With OFR2, we obtain for the (010) surface of Sc5SeS5 (space group P-1) (10.9 Å film) a DOS within ~0.2 eV of E_F of 0.430 states/eV per atom. Calculations on LaHf2Ir2 (space group I4/mmm) with vdW-DF yield a DOS within ~0.2 eV of E_F of 0.834 states/eV per atom. With DFT (r2SCAN), we obtain for KHBr2 (space group No. 194) a volume of 36.4 Å³/atom. With DFT (r2SCAN), we obtain for a neutral La monovacancy (next to 3 Sn and 3 Te) in ordered La3SnTe1.5S0.5 (space group No. 2) (36-atom supercell, referenced to the pure elements) a ΔE_f of 3.87 eV. With hybrid DFT (HSE06), we obtain for Lu2ScCuO6 (lutetium scandium copper oxide) (space group No. 2) a calculated band gap of 2.07 eV. With MACE-MPA-0 (machine-learned potential), we obtain for a neutral Sc monovacancy in intermetallic ScHf2Ga9 (space group No. 123) (48-atom supercell, referenced to the pure elements) a ΔE_f of 2.08 eV. Calculations on the (010) surface of Ag2CdGeSe3Te (space group Cm) (12.6 Å film) with hybrid DFT (HSE06) yield an average nearest-neighbour interatomic distance of 2.493 Å, a slab thickness between the outermost nuclei of 12.43 Å and a shortest interatomic contact of 2.299 Å. Calculations on a (100)-oriented surface of Sc2SnO2 (scandium tin oxide) (space group No. 139) (film thickness 3.6 Å) with DFT (LDA) yield a γ_surf of 1.11 J/m^2.